Simulation summary

## reaction Rh(EtCp)(CO)2* + O* → Rh(cyclo[C(CHCH3)CHCHCHCH])(CO)2* + OH* on Rh(111) precovered with 7.6 O per nm², 1.57 nm² cell
r²SCAN+rVV10//rev-vdW-DF2 results
remark: the same calculation in rev-vdW-DF2 missed its lab check on clean surfaces' barriers; the layer has a lower arrangement that the search missed; the layer rearranges into a higher form than its reference, and a lower one may exist; the search may have missed a lower arrangement of the layer; the slab's lower magnetic state isn't used; the clean surface's cell may differ in width
ΔΔE_TS (covered − clean, each vs. gas phase): 1.46 eV

## splitting of adsorbed AlH(CH3)2 into adsorbed Al(CH3)2 and one hydrogen adatom on the Al-terminated (001) face of theta-phase CuAl2 precovered with chlorine at an areal density of 9.6 atoms/nm², 1.46 nm² cell
RPBE//rev-vdW-DF2 results
remark: the layer has a lower arrangement that the search missed; the surface itself rearranges; the layer rearranges into a higher form than its reference, and a lower one may exist; may include a further rebuilding of the surface; it binds differently on the clean surface
ΔΔE_TS (covered − clean, each vs. gas phase): 0.44 eV

## Si2H6(ads) → SiH3SiH2(ads) + H(ads) on WSi2(112) (tetragonal, Si termination, F precoverage 16.9 nm⁻²), 1.24 nm² cell
RPBE//rev-vdW-DF2 results
remark: the layer has a lower arrangement that the search missed; the surface itself rearranges; counts from the reactant's rearranged layer; the top may be too high, as its layer is in a higher form than the reactant's; may include a further rebuilding of the surface; it binds differently on the clean surface
ΔΔE_TS (covered − clean, each vs. gas phase): 1.78 eV

## reaction Ru(Me-amd)2(CO)2* → Ru(Me-amd)2(CO)* + CO* on Ru(10-15) precovered with 1.8 Me-amd per nm², 1.69 nm² cell, Me-amd: N,N'-dimethylacetamidinate
optB88-vdW//rev-vdW-DF2 results
remark: the same calculation in rev-vdW-DF2 missed its lab check on clean surfaces' barriers; it binds differently on the clean surface
ΔΔE_TS (covered − clean, each vs. gas phase): 1.56 eV

## SiH4* → SiH3* + H* on Si-precovered Co/Si-terminated CoSi(100) (13.7 Si/nm²), 1.17 nm² cell
rev-vdW-DF2 results
remark: this method missed its lab check on clean surfaces' barriers; it binds differently on the clean surface; the clean surface's value is doubtful
ΔΔE_TS (covered − clean, each vs. gas phase): 1.39 eV

## reaction Sc(Me-amd)Cp2* → ScCp2* + Me-amd* on Al/Sc-terminated Al3Sc(111) precovered with 6.9 H per nm², 2.03 nm² cell, Me-amd: N,N'-dimethylacetamidinate
rev-vdW-DF2 results
remark: this method missed its lab check on clean surfaces' barriers; the search may have missed a lower arrangement of the layer; only an estimate, as no saddle converged; the clean surface's value is doubtful; further bonds break past the saddle; it binds differently on the clean surface
ΔΔE_TS (covered − clean, each vs. gas phase): 1.18 eV

## dissociation of adsorbed Ti(CH3)Cl3 into adsorbed TiCl3 and CH3 on Al-terminated Al3Ti(110) with 17.1 preadsorbed H atoms per nm², 1.4 nm² cell
rev-vdW-DF2 results
remark: this method missed its lab check on clean surfaces' barriers; the saddle has no imaginary mode on a rigid slab; the layer rearranges into a higher form than its reference, and a lower one may exist; the search may have missed a lower arrangement of the layer; it binds differently on the clean surface
ΔΔE_TS (covered − clean, each vs. gas phase): 0.81 eV

## reaction Ir(MeCp)(cod)* → Ir(cyclo[C(CH2)CHCHCHCH])(cod)* + H* on Ir(111) precovered with 5.6 NH per nm², 1.61 nm² cell, cod: 1,5-cyclooctadiene
optB88-vdW//rev-vdW-DF2 results
remark: the same calculation in rev-vdW-DF2 missed its lab check on clean surfaces' barriers; the layer has a lower arrangement that the search missed; the barrier may be too high, as the path starts above the reactants' lowest state; the search may have missed a lower arrangement of the layer; it binds differently on the clean surface
ΔΔE_TS (covered − clean, each vs. gas phase): 0.76 eV

## *Al(CH3)3 → *Al(CH3)2 + *CH3 on RhAl(110) (Al/Rh-terminated, Rh precoverage 15.8 nm⁻²), 1.01 nm² cell
optB88-vdW//rev-vdW-DF2 results
remark: the same calculation in rev-vdW-DF2 missed its lab check on clean surfaces' barriers; only an estimate, as no saddle converged; the clean surface's value is doubtful; further bonds break past the saddle
ΔΔE_TS (covered − clean, each vs. gas phase): -1.02 eV

## reaction Si2H6* → 2 SiH3* on Si-terminated MnP-type RhSi(011) (axes b < a < c) precovered with 12.6 Si per nm², 1.58 nm² cell
r²SCAN+rVV10//rev-vdW-DF2 results
remark: the same calculation in rev-vdW-DF2 missed its lab check on clean surfaces' barriers; the search may have missed a lower arrangement of the layer; the clean surface was searched harder than the layer; it binds differently on the clean surface; the clean surface's value is doubtful
ΔΔE_TS (covered − clean, each vs. gas phase): 0.66 eV

## the reaction AlH3(N(CH3)3)* → AlH2(N(CH3)3)* + H* on Mo(110) precovered with 2.9 (CH3)3CN per nm², 1.75 nm² cell
r²SCAN+rVV10//rev-vdW-DF2 results
remark: the same calculation in rev-vdW-DF2 missed its lab check on clean surfaces' barriers; the clean surface's cell may differ in width
ΔΔE_TS (covered − clean, each vs. gas phase): 1.00 eV

## reaction AlCl3* → AlCl2* + Cl* on Al-terminated γ-TiAl(110) precovered with 4.4 N(CH3)2 per nm², 1.37 nm² cell
optB88-vdW//rev-vdW-DF2 results
remark: the same calculation in rev-vdW-DF2 missed its lab check on clean surfaces' barriers; the saddle has no imaginary mode on a rigid slab; the layer rearranges into a higher form than its reference, and a lower one may exist; it binds differently on the clean surface
ΔΔE_TS (covered − clean, each vs. gas phase): 1.04 eV